Simulation summary

With r2SCAN+rVV10, we obtain for Ca$_6$Sn$_2$NCl [Fm-3m, cubic] a n(Cl 3p) per atom summed over filled states of 5.7 and a centre of gravity of the occupied Cl 3p states with respect to the top of the valence band of -7.81 eV.
With r²SCAN, we obtain for Mg$_3$WRh$_4$ [I4/mmm, tetragonal] a n(W 5d) per atom summed over filled states of 4.8, an occupied W 5d band centre relative to E$_F$ of -3.86 eV, a n(Rh 4d) per atom summed over filled states of 8.6 and an occupied Rh 4d band centre relative to E$_F$ of -3.01 eV.
Calculations on SrLa$_3$Sb$_3$ [P2$_1$3, cubic] with r2SCAN+rVV10 yield a n(La 5d) per atom summed over filled states of 2.2, a n(La 4f) per atom summed over filled states of 0.1, an occupied La 4f band centre relative to E$_F$ of -1.80 eV, a n(Sb 5s) per atom summed over filled states of 1.5, an occupied Sb 5s band centre relative to E$_F$ of -9.30 eV and a n(Sb 5p) per atom summed over filled states of 3.9.
With r²SCAN, we obtain for Sr$_8$InGa$_2$ [Imm2, orthorhombic] a n(In 5s) per atom summed over filled states of 1.6, an occupied In 5s band centre relative to E$_F$ of -5.17 eV, a n(In 5p) per atom summed over filled states of 3.9, an occupied In 5p band centre relative to E$_F$ of -0.99 eV, a n(Ga 4s) per atom summed over filled states of 1.7 and an occupied Ga 4s band centre relative to E$_F$ of -5.52 eV.
Calculations on Sr$_2$AgAu$_3$Al$_4$ [P-4m2, tetragonal] with r²SCAN yield a n(Ag 4d) per atom summed over filled states of 9.8, an occupied Ag 4d band centre relative to E$_F$ of -5.50 eV, a n(Au 5d) per atom summed over filled states of 9.6, an occupied Au 5d band centre relative to E$_F$ of -5.32 eV, a n(Al 3p) per atom summed over filled states of 2.5 and an occupied Al 3p band centre relative to E$_F$ of -2.80 eV.
With r2SCAN+rVV10, we obtain for PaSn$_4$S$_7$ [Cm, monoclinic] a n(Pa 6d) per atom summed over filled states of 2.7, a n(Pa 5f) per atom summed over filled states of 1.6, an occupied Pa 5f band centre relative to E$_F$ of -2.53 eV, a n(Sn 5s) per atom summed over filled states of 1.8, an occupied Sn 5s band centre relative to E$_F$ of -6.04 eV and a n(Sn 5p) per atom summed over filled states of 1.7.
With r²SCAN, we obtain for NiPtCuIn [F-43m, cubic] a n(Ni 3d) per atom summed over filled states of 8.9, an occupied Ni 3d band centre relative to E$_F$ of -1.38 eV, a n(Pt 5d) per atom summed over filled states of 9.1, an occupied Pt 5d band centre relative to E$_F$ of -3.31 eV, a n(Cu 3d) per atom summed over filled states of 9.7 and an occupied Cu 3d band centre relative to E$_F$ of -3.08 eV.
Calculations on Zn11InGa [C2/m] with r²SCAN yield a n(Ga 4s) per atom summed over filled states of 1.6, an occupied Ga 4s band centre relative to E$_F$ of -6.46 eV, a n(Ga 4p) per atom summed over filled states of 3.2 and an occupied Ga 4p band centre relative to E$_F$ of -3.95 eV.
With r²SCAN, we obtain for Pd$_2$Se$_3$ [Pbcn, orthorhombic] a n(Pd 4d) per atom summed over filled states of 8.9, an occupied Pd 4d band centre relative to E$_F$ of -3.59 eV, a n(Se 4p) per atom summed over filled states of 4.3 and an occupied Se 4p band centre relative to E$_F$ of -3.73 eV.
With r2SCAN+rVV10, we obtain for AgTaO(SeO3)2 [Cmcm] a n(Ag 4d) per atom summed over filled states of 9.9, a centre of gravity of the occupied Ag 4d states with respect to the top of the valence band of -1.44 eV, a n(Ta 5d) per atom summed over filled states of 2.3, a centre of gravity of the occupied Ta 5d states with respect to the top of the valence band of -5.20 eV, a n(Se 4p) per atom summed over filled states of 2.0 and a centre of gravity of the occupied Se 4p states with respect to the top of the valence band of -5.93 eV.
Calculations on CuIn2F8 [C2/m] with r2SCAN+U yield a n(Cu 3d) per atom summed over filled states of 9.1, a centre of gravity of the occupied Cu 3d states with respect to the top of the valence band of -2.70 eV, a n(In 5s) per atom summed over filled states of 0.4, a centre of gravity of the occupied In 5s states with respect to the top of the valence band of -5.56 eV, a n(In 5p) per atom summed over filled states of 0.5 and a centre of gravity of the occupied In 5p states with respect to the top of the valence band of -3.86 eV.
With r²SCAN, we obtain for AcIrZn [P6$_3$/mmc, hexagonal] a n(Zn 3d) per atom summed over filled states of 9.9 and an occupied Zn 3d band centre relative to E$_F$ of -7.46 eV.
With r2SCAN+rVV10, we obtain for Ba$_2$Zn$_2$Sb$_2$O [P6$_3$/mmc, hexagonal] a n(Ba 5p) per atom summed over filled states of 5.9, a centre of gravity of the occupied Ba 5p states with respect to the top of the valence band of -13.16 eV, a n(Zn 3d) per atom summed over filled states of 10, a centre of gravity of the occupied Zn 3d states with respect to the top of the valence band of -7.16 eV, a n(Sb 5s) per atom summed over filled states of 1.8 and a centre of gravity of the occupied Sb 5s states with respect to the top of the valence band of -9.02 eV.
Calculations on La$_2$AgAu$_6$ [P-3m1, trigonal] with r²SCAN yield a n(La 5d) per atom summed over filled states of 2.1, an occupied La 5d band centre relative to E$_F$ of -3.07 eV, a n(La 4f) per atom summed over filled states of 0.2, an occupied La 4f band centre relative to E$_F$ of -2.77 eV, a n(Ag 4d) per atom summed over filled states of 9.8 and an occupied Ag 4d band centre relative to E$_F$ of -4.66 eV.
With r²SCAN, we obtain for NiSn$_4$ [Ccce, orthorhombic] a n(Ni 3d) per atom summed over filled states of 8.9, an occupied Ni 3d band centre relative to E$_F$ of -2.20 eV, a n(Sn 5s) per atom summed over filled states of 1.6, an occupied Sn 5s band centre relative to E$_F$ of -7.03 eV, a n(Sn 5p) per atom summed over filled states of 2.5 and an occupied Sn 5p band centre relative to E$_F$ of -3.57 eV.
Calculations on double perovskite Sm$_2$CoMnO$_6$ with r2SCAN+U yield a n(O 2p) per atom summed over filled states of 5.0 and a centre of gravity of the occupied O 2p states with respect to the top of the valence band of -2.94 eV.
With r²SCAN, we obtain for Rb$_2$IrBr$_2$F$_4$ [I4/mmm, tetragonal] a n(Rb 4p) per atom summed over filled states of 6.0, a centre of gravity of the occupied Rb 4p states with respect to the top of the valence band of -9.87 eV, a n(Ir 5d) per atom summed over filled states of 6.7, a centre of gravity of the occupied Ir 5d states with respect to the top of the valence band of -3.27 eV, a n(Br 4p) per atom summed over filled states of 5.4 and a centre of gravity of the occupied Br 4p states with respect to the top of the valence band of -2.05 eV.
Calculations on NiPtS4 [C2/m] with r2SCAN+rVV10 yield a n(Ni 3d) per atom summed over filled states of 8.5, an occupied Ni 3d band centre relative to E$_F$ of -3.24 eV, a n(Pt 5d) per atom summed over filled states of 8.2, an occupied Pt 5d band centre relative to E$_F$ of -4.68 eV, a n(S 3p) per atom summed over filled states of 4.4 and an occupied S 3p band centre relative to E$_F$ of -3.97 eV.
Calculations on La$_2$AuIn$_2$ [C2/m, monoclinic] with r²SCAN yield a n(La 5d) per atom summed over filled states of 2.0, an occupied La 5d band centre relative to E$_F$ of -1.79 eV, a n(La 4f) per atom summed over filled states of 0.1, an occupied La 4f band centre relative to E$_F$ of -1.17 eV, a n(Au 5d) per atom summed over filled states of 9.5 and an occupied Au 5d band centre relative to E$_F$ of -4.64 eV.
Calculations on Cs$_4$KCuSb$_2$ [R-3m, rhombohedral] with r2SCAN+rVV10 yield a n(Sb 5s) per atom summed over filled states of 1.8, a centre of gravity of the occupied Sb 5s states with respect to the top of the valence band of -7.82 eV, a n(Sb 5p) per atom summed over filled states of 4.7 and a centre of gravity of the occupied Sb 5p states with respect to the top of the valence band of -0.91 eV.
Calculations on TiPdAuIn [F-43m, cubic] with r²SCAN yield a n(Ti 3d) per atom summed over filled states of 2.8, an occupied Ti 3d band centre relative to E$_F$ of -1.93 eV, a n(Pd 4d) per atom summed over filled states of 9.3, an occupied Pd 4d band centre relative to E$_F$ of -3.30 eV, a n(Au 5d) per atom summed over filled states of 9.6 and an occupied Au 5d band centre relative to E$_F$ of -5.41 eV.
With r2SCAN+U, we obtain for ZnMnGe$_2$O$_6$ [P2$_1$/c, monoclinic] a n(Zn 3d) per atom summed over filled states of 9.9, a centre of gravity of the occupied Zn 3d states with respect to the top of the valence band of -5.42 eV, a n(Mn 3d) per atom summed over filled states of 5.2, a centre of gravity of the occupied Mn 3d states with respect to the top of the valence band of -2.09 eV, a n(Ge 4s) per atom summed over filled states of 0.5 and a centre of gravity of the occupied Ge 4s states with respect to the top of the valence band of -8.74 eV.
Calculations on Zr5Fe6Al [Immm] with r²SCAN yield a n(Zr 4d) per atom summed over filled states of 3.2, an occupied Zr 4d band centre relative to E$_F$ of -2.10 eV, a n(Fe 3d) per atom summed over filled states of 6.8, an occupied Fe 3d band centre relative to E$_F$ of -2.11 eV, a n(Al 3p) per atom summed over filled states of 2.6 and an occupied Al 3p band centre relative to E$_F$ of -2.90 eV.
Calculations on eakerite (Ca$_2$Al$_2$SnSi$_6$O$_{18}$(OH)$_2$·2H$_2$O) with r²SCAN yield a n(Al 3p) per atom summed over filled states of 0.7, a centre of gravity of the occupied Al 3p states with respect to the top of the valence band of -3.59 eV, a n(Sn 5s) per atom summed over filled states of 0.6, a centre of gravity of the occupied Sn 5s states with respect to the top of the valence band of -6.76 eV, a n(Sn 5p) per atom summed over filled states of 0.9 and a centre of gravity of the occupied Sn 5p states with respect to the top of the valence band of -4.15 eV.
With r2SCAN+rVV10, we obtain for Ba$_5$YSe$_6$ [C2/m, monoclinic] a n(Ba 5p) per atom summed over filled states of 6.0, an occupied Ba 5p band centre relative to E$_F$ of -14.47 eV, a n(Y 4d) per atom summed over filled states of 1.8, a n(Se 4p) per atom summed over filled states of 5.3 and an occupied Se 4p band centre relative to E$_F$ of -3.76 eV.
With r2SCAN+U, we obtain for Na$_2$CuFeF$_7$ [C2/c, monoclinic] a n(Cu 3d) per atom summed over filled states of 9.1, a centre of gravity of the occupied Cu 3d states with respect to the top of the valence band of -2.91 eV, a n(Fe 3d) per atom summed over filled states of 5.5, a centre of gravity of the occupied Fe 3d states with respect to the top of the valence band of -5.97 eV, a n(F 2p) per atom summed over filled states of 5.7 and a centre of gravity of the occupied F 2p states with respect to the top of the valence band of -3.14 eV.
With r²SCAN, we obtain for TiNb$_2$Ga$_2$ [P4/mbm, tetragonal] a n(Ti 3d) per atom summed over filled states of 2.7, an occupied Ti 3d band centre relative to E$_F$ of -1.04 eV, a n(Nb 4d) per atom summed over filled states of 4.4, an occupied Nb 4d band centre relative to E$_F$ of -1.70 eV, a n(Ga 4s) per atom summed over filled states of 1.0 and an occupied Ga 4s band centre relative to E$_F$ of -6.90 eV.
With r²SCAN, we obtain for TlPtIO$_6$ [P312, trigonal] a n(I 5p) per atom summed over filled states of 1.6, a centre of gravity of the occupied I 5p states with respect to the top of the valence band of -6.81 eV, a n(O 2p) per atom summed over filled states of 4.8 and a centre of gravity of the occupied O 2p states with respect to the top of the valence band of -3.37 eV.
Calculations on C$_8$H$_6$BrN$_3$S [P2$_1$/c, monoclinic] with r2SCAN+rVV10 yield a n(C 2p) per atom summed over filled states of 2.7, a centre of gravity of the occupied C 2p states with respect to the top of the valence band of -5.48 eV, a n(H 1s) per atom summed over filled states of 0.6, a centre of gravity of the occupied H 1s states with respect to the top of the valence band of -6.84 eV, a n(N 2p) per atom summed over filled states of 3.6 and a centre of gravity of the occupied N 2p states with respect to the top of the valence band of -4.99 eV.
With r²SCAN, we obtain for La2Ag5Al3 [P-4m2] a n(La 5d) per atom summed over filled states of 2.2, an occupied La 5d band centre relative to E$_F$ of -2.11 eV, a n(La 4f) per atom summed over filled states of 0.1, an occupied La 4f band centre relative to E$_F$ of -1.70 eV, a n(Ag 4d) per atom summed over filled states of 9.8 and an occupied Ag 4d band centre relative to E$_F$ of -5.10 eV.
Calculations on Ca$_2$Pd$_2$Sn [Immm, orthorhombic] with r²SCAN yield a n(Pd 4d) per atom summed over filled states of 9.5, an occupied Pd 4d band centre relative to E$_F$ of -2.97 eV, a n(Sn 5s) per atom summed over filled states of 1.6, an occupied Sn 5s band centre relative to E$_F$ of -7.42 eV, a n(Sn 5p) per atom summed over filled states of 3.5 and an occupied Sn 5p band centre relative to E$_F$ of -2.38 eV.
Calculations on RbKPbF$_6$ [P-31c, trigonal] with r²SCAN yield a n(Pb 6p) per atom summed over filled states of 0.7, a centre of gravity of the occupied Pb 6p states with respect to the top of the valence band of -2.10 eV, a n(F 2p) per atom summed over filled states of 5.6 and a centre of gravity of the occupied F 2p states with respect to the top of the valence band of -0.68 eV.